Formula	Symmetry	Theory	Mean density of states in a window of roughly ±0.4 eV centred on EF [states/eV per atom]	G_VRH [GPa]	Aggregate Young's modulus Y (VRH) [GPa]	Poisson's ratio from the Hill-averaged bulk and shear moduli	Polycrystalline longitudinal sound velocity [km/s]	S-wave velocity of the polycrystalline material [km/s]
Sr2Mg2ZnCu3Si4	Cm	GGA-PBEsol	0.384	49.33	120.7	0.224	5.543	3.308